Computed values

Ba<sub>2</sub>TlNbO<sub>6</sub> (#87) by DFT (PBEsol) → lattice constant a 5.896 Å, lattice constant c 8.465 Å, density 7.539 g/cm³, mean distance to the nearest neighbour 2.162 Å
Mg3PCl3 (Pm) by HSE06 hybrid DFT → calculated smallest direct gap 2.849 eV, shear modulus (Hill average) 9.11 GPa, Young's modulus (Hill average) 23.90 GPa, Poisson's ratio (Hill average) 0.311, longitudinal speed of sound in a polycrystal 4.305 km/s, transverse speed of sound in a polycrystal 2.253 km/s
GeCu2O4 (C2/c) by r2SCAN meta-GGA → net moment 0.00 μB per atom
Na<sub>3</sub>LuI<sub>6</sub> (#146) by r2SCAN meta-GGA (remark: doubtful) → mean electron mass 1.44 electron masses